Computed values

A surface Si atom (bonded to 4 Ni and Si, and to C of the adsorbate; 0.2 Å above the adsorbate-free surface's top heavy atom) beside intact adsorbed acetone on pristine NiSi(010) in the Pnma setting with b as the smallest lattice parameter (surface concentration Γ = 0.89 nm⁻²) was studied in r2SCAN on r2SCAN+rVV10 geometries (remark: the thin slab distorts; the surface is metastable, as it has a lower form), where its Bader charge of Si (ground state) equals 0.80 e and its Bader charge of Si (with the core hole, counting its charge) equals -0.17 e. Within r2SCAN, substitutional S on the O site (S_{O}) in low quartz (silica) (defect charge of 0) is found to have a Bader charge of Si (mean over 2 atoms 2.1 Å from the defect's centre) of 3.12 e, a Bader charge of O (one atom 2.8 Å from the defect's centre) of -1.62 e, a Bader charge of O (mean over 2 atoms 2.9 Å from the defect's centre) of -1.62 e, a Bader charge of O (mean over 6 atoms 3.1 Å from the defect's centre) of -1.62 e, a Bader charge of O (one atom 3.2 Å from the defect's centre) of -1.62 e and a Bader charge of Si (one atom 3.2 Å from the defect's centre) of 3.23 e. The complex formed by substitutional C on the N site and substitutional O on the N site (C_{N}–O_{N}) in β-silicon nitride (charge 0, on the N site with 3 Si at 1.73 to 1.74 Å and the N site with 3 Si at 1.73 Å, atom: Si with 1 C at 1.71 Å, 2 N at 1.73 Å and 1 O at 1.86 Å, 1.7 Å from the defect) was studied in r2SCAN, where its Bader charge of Si (ground state) equals 3.00 e and its change in the Bader charge of Si (from the perfect crystal) equals -0.08 e. A surface Si atom (bonded to 3 Si, and to O of the adsorbate; 0.4 Å below the adsorbate-free surface's top heavy atom; one of 2 alike) beside intact adsorbed SO2 on bare Si(100), with buckled dimers (p(2×2)) (coverage 0.85 per nm²) was studied in r2SCAN on r2SCAN+rVV10 geometries, where its Bader charge of Si (ground state) equals 0.70 e, its Bader charge of Si (with the core hole, counting its charge) equals -0.36 e and its range of the initial-state Si 2p3/2 shifts over the like atoms (highest less lowest) equals 0.21 eV. Within r2SCAN on r2SCAN+rVV10 geometries, a surface Si atom (bonded to 3 Co and 2 Si, and to Al of the adsorbate; level with the adsorbate-free surface's top heavy atom; one of 3 alike) beside reacted AlEt3 (split into C2H5Al (on Co and Si) and 2 × C2H5 (on Si)) on bare CoSi2(111), ending in a Si-Co-Si trilayer (coverage 0.91 per nm²) (remark: other products may be lower) is found to have a Bader charge of Si (ground state) of 0.12 e and a Bader charge of Si (with the core hole, counting its charge) of -0.70 e. Within r2SCAN on r2SCAN+rVV10 geometries, a surface Si atom (bonded to 3 Si and 4 Ti, and to O of the adsorbate; level with the adsorbate-free surface's top heavy atom) beside intact adsorbed acetic acid on bare, unpassivated (001) surface of the C54 polymorph of TiSi2 (surface concentration Γ = 0.64 nm⁻²) (remark: the thin slab distorts; the surface is metastable, as it has a lower form) is found to have a Bader charge of Si (ground state) of 0.13 e and a Bader charge of Si (with the core hole, counting its charge) of -0.41 e. Mo at an interstitial site (Mo_{i}) in 4H-silicon carbide (4H host, defect charge 0) was studied in r2SCAN, where its Bader charge of Si (mean over 3 atoms 2.2 Å from the defect's centre) equals 2.61 e, its Bader charge of C (mean over 3 atoms 2.2 Å from the defect's centre) equals -2.69 e, its Bader charge of C (mean over 3 atoms 2.3 Å from the defect's centre) equals -2.56 e, its Bader charge of Si (mean over 3 atoms 2.5 Å from the defect's centre) equals 2.64 e, its Bader charge of Si (mean over 3 atoms 3.7 Å from the defect's centre) equals 2.73 e and its Bader charge of Si (one atom 4.0 Å from the defect's centre) equals 2.78 e.